[r2SCAN] HfZrO4 (hafnium zirconium oxide) [No. 7], Ga_Hf–N_O center, polar orthorhombic phase, Hf and Zr in alternate (001) planes, charge +3, at a 3-fold site of O, C1 symmetry, local vibrational mode: the 2nd highest of 2 found about its light atoms, an asymmetric O-N-O stretch (remark: further local modes may be missing): fractional contribution of the defect's nitrogen atom to the kinetic energy of the mode = 0.61, fractional contribution to the kinetic energy of the mode from one oxygen atom located 1.36 Å from the defect nitrogen = 0.26, fractional contribution to the kinetic energy of the mode from one oxygen atom located 1.31 Å from the defect nitrogen = 0.09
[r2SCAN] molybdenite (MoS2) [No. 194], Se_S–H_i center, 2H polytype, at the measured lattice, charge +1, C3v symmetry, local vibrational mode: the 2nd highest of 2, a bend or wag of H across its bond to S, 2-fold degenerate: fractional contribution of the defect's hydrogen atom to the kinetic energy of the mode = 0.75, fractional contribution to the kinetic energy of the mode from one sulfur atom located 1.36 Å from the defect hydrogen = 0.21
[r2SCAN] wurtzite AlN [No. 186], Hf_Al–H_i center, charge 0, Cs symmetry, local vibrational mode: the 2nd highest of 3: fractional contribution of the defect's hydrogen atom to the kinetic energy of the mode = 0.96, inclination to the c axis of the motion of the hydrogen atom in the defect = 90 deg
[r2SCAN] 2H-WSe2 [P63/mmc], O on Se's site next to a vacancy of W, 2H polytype, at the measured lattice, charge -1, Cs symmetry, local vibrational mode: the 4th highest of 4, mostly of atoms other than the defect's O, in a phonon gap (remark: the ground state's spin is unsure): kinetic energy distribution (KED) fraction for one tungsten atom 1.95 Å from the defect's oxygen = 0.23, kinetic energy distribution (KED) fraction for one tungsten atom 1.96 Å from the defect's oxygen = 0.22, squared amplitude of the normalized mass-weighted eigenvector on a nearby Se atom (larger value of 2 such atoms) = 0.10, squared amplitude of the normalized mass-weighted eigenvector on a nearby Se atom (smaller value of 2 such atoms) = 0.08
[r2SCAN] 4H-SiC, C_Si–Vac_Si center, 4H polytype, charge -2, Cs symmetry, local vibrational mode: the 4th highest of 4 found about its light atoms, in a phonon gap (remark: the ground state's spin is unsure; further local modes may be missing): fraction of the mode's kinetic energy on one C atom 1.71 Å from the defect C atom = 0.22, fractional contribution of the defect's carbon atom to the kinetic energy of the mode = 0.16, fraction of the mode's kinetic energy on one C atom 1.57 Å from the defect C atom = 0.10, fraction of the mode's kinetic energy on one C atom 1.69 Å from the defect C atom = 0.03
[r2SCAN] wurtzite ZnO, N_O–Na_Zn center, charge -1, C3v symmetry, local vibrational mode: the highest of 2, 2-fold degenerate: fractional contribution of the defect's nitrogen atom to the kinetic energy of the mode = 0.83, squared amplitude of the normalized mass-weighted eigenvector on a Zn atom 1.92 Å from the defect N, largest of 3 such values = 0.03, fraction of the mode's kinetic energy on a Zn atom 1.92 Å from the defect's N atom (2nd largest fraction among 3 such atoms) = 0.03, fraction of the mode's kinetic energy on a Zn atom 1.92 Å from the defect's N atom (3rd largest fraction among 3 such atoms) = 0.03
[r2SCAN] wurtzite GaN [No. 186], Be_Ga–Be_i center, charge +1, Cs symmetry, local vibrational mode: the 7th highest of 10, in a phonon gap: lesser of the fractional contributions to the mode kinetic energy from the 2 Ga neighbours 2.41 Å away from the Be of the defect = 0.03, inclination of the vibrational motion to the crystallographic c direction for the defect beryllium whose closest nitrogen is farther away = 90 deg
[r2SCAN] diamond-cubic Ge [No. 227], Sb_Ge–Si_Ge center, at the measured lattice, charge +1, C3v symmetry, local vibrational mode: the highest of 2, 2-fold degenerate: fractional contribution of the defect's silicon atom to the kinetic energy of the mode = 0.80, squared amplitude of the normalized mass-weighted eigenvector on a Ge atom 2.40 Å from the defect Si, largest of 3 such values = 0.07, fraction of the mode's kinetic energy on a Ge atom 2.40 Å from the defect's Si atom (2nd largest fraction among 3 such atoms) = 0.06, fraction of the mode's kinetic energy on a Ge atom 2.40 Å from the defect's Si atom (3rd largest fraction among 3 such atoms) = 0.06
[r2SCAN] bixbyite In2O3, Al_In, charge 0, S6 symmetry, local vibrational mode: the only one, in a phonon gap: fractional contribution of the defect's aluminum atom to the kinetic energy of the mode = 0.34, KE(O)/KE(mode) for O at 1.98 Å from defect Al (maximum over 6 such atoms) = 0.02, fractional contribution to the mode's kinetic energy from the 2nd largest contributor of 6 oxygen atoms 1.98 Å from the defect's aluminum = 0.02, fraction of the mode's kinetic energy on an O atom 1.98 Å from the defect's Al (3rd largest fraction among 6 such atoms) = 0.02, proportion of the mode's vibrational kinetic energy localized on one O neighbor 1.98 Å from the Al of the defect (4th highest of 6 such neighbors) = 0.02, proportion of the mode's vibrational kinetic energy localized on one O neighbor 1.98 Å from the Al of the defect (5th highest of 6 such neighbors) = 0.02
[r2SCAN] CuAu-I ordered GaInAs2 [No. 115], Vac_As–H_i center, In and Ga in alternate (001) planes (the real alloy is mostly random), charge +2, C2v symmetry, local vibrational mode: the highest of 3, an asymmetric In-H-In stretch (remark: the structure may be metastable in r2SCAN): fractional contribution of the defect's hydrogen atom to the kinetic energy of the mode = 1, inclination to the c axis of the motion of the hydrogen atom in the defect = 90 deg
[r2SCAN] bixbyite Y2O3, Hf_Y–H_i center, charge 0, C1 symmetry, local vibrational mode: the 3rd highest of 3: fractional contribution of the defect's hydrogen atom to the kinetic energy of the mode = 0.94, angle between ⟨111⟩ and the displacement of the defect H atom = 5 deg
[r2SCAN] zinc-blende GaAs [No. 216], B_Ga–Zn_Ga center, charge -1, Cs symmetry, local vibrational mode: the 2nd highest of 3: fractional contribution of the defect's boron atom to the kinetic energy of the mode = 0.94, fractional contribution to the kinetic energy of the mode from one arsenic atom located 2.17 Å from the defect boron = 0.02, angle between ⟨100⟩ and the displacement of the defect B atom = 14 deg
[r2SCAN] α-Al2O3, C_Al–Si_Al center, charge -1, C1 symmetry, local vibrational mode: the 5th highest of 5, mostly of atoms other than the defect's C and Si (remark: may lie within the host's longitudinal optical band): fractional contribution to the kinetic energy of the mode from one oxygen atom located 1.63 Å from the defect silicon = 0.37, fractional contribution to the kinetic energy of the mode from one oxygen atom located 1.61 Å from the defect silicon = 0.19, fractional contribution to the kinetic energy of the mode from one oxygen atom located 1.60 Å from the defect silicon = 0.18, fractional contribution of the defect's silicon atom to the kinetic energy of the mode = 0.04, fractional contribution of the defect's carbon atom to the kinetic energy of the mode = 0.03
[r2SCAN] cubic InP [No. 216], B_In–H_i center, charge +1, C3v symmetry, local vibrational mode: the 10th highest of 10, 2-fold degenerate, in a phonon gap: squared amplitude of the normalized mass-weighted eigenvector on a P atom 1.97 Å from the defect B, largest of 3 such values = 0.22, fraction of the mode's kinetic energy on a P atom 1.97 Å from the defect's B atom (2nd largest fraction among 3 such atoms) = 0.22, fraction of the mode's kinetic energy on a P atom 1.97 Å from the defect's B atom (3rd largest fraction among 3 such atoms) = 0.22, fractional contribution of the defect's boron atom to the kinetic energy of the mode = 0.11
[r2SCAN] C [Fd-3m], interstitial C next to interstitial H, charge 0, Cs symmetry, local vibrational mode: the highest of 7, mainly a stretch of C-H: fractional contribution of the defect's hydrogen atom to the kinetic energy of the mode = 0.94, fractional contribution of the defect's carbon atom to the kinetic energy of the mode = 0.06, angle between ⟨110⟩ and the displacement of the defect H atom = 3 deg
[r2SCAN] rock-salt MgO, B_Mg–Ga_Mg center, charge 0, Cs symmetry, local vibrational mode: the highest of 3, an asymmetric O-B-O stretch: fractional contribution of the defect's boron atom to the kinetic energy of the mode = 0.67, fractional contribution to the mode's kinetic energy from the larger contributor of 2 oxygen atoms 1.38 Å from the defect's boron = 0.16, fraction of the mode's kinetic energy on an O atom 1.38 Å from the defect's B (smaller fraction of 2 such atoms) = 0.16, angle between ⟨110⟩ and the displacement of the defect B atom = 0 deg